Simulation summary

Crystal, Space group, Method, Volume [Å³ per atom]
In4P2BiSb, P-4m2, PBEsol, 30